| Compound | Space group | System | Theory | γ_surf [J/m^2] |
|---|---|---|---|---|
| C14 Ti2Ni3Si (11-23) | - | non-spin-polarized | PBEsol | 2.56 |
| GeC6As2H18Cl4 (11-2) | P21/c, monoclinic | - | r²SCAN+rVV10 | 0.15 |